compound, symmetry, method, interband contribution to ε2 at 0.5 eV, interband contribution to ε2 at 0.75 eV, interband contribution to ε2 at 1 eV, interband contribution to ε2 at 1.25 eV, interband contribution to ε2 at 1.5 eV, interband contribution to ε2 at 2 eV
Pd7InAs2Te2, I4/mmm, r2SCAN meta-GGA, 35, 32, 52, 56, 33, 22